Calculated properties

We ran DFT-r2SCAN on AlRuO4 in P21/c, no. 14 and found that its elastic shear modulus is 116 GPa and its modulus of elasticity is 300 GPa.
When Ba4GeP4 in P-43n is calculated with r2SCAN+rVV10, the elastic shear modulus is 23 GPa and the modulus of elasticity is 59 GPa.
When Ag3Au3In in P63/m, no. 176 is calculated with DFT-r2SCAN, the elastic shear modulus is 27 GPa and the modulus of elasticity is 75 GPa.
When C4N4Te in P212121, no. 19 is calculated with r2SCAN+rVV10, the elastic shear modulus is 6 GPa and the modulus of elasticity is 16 GPa.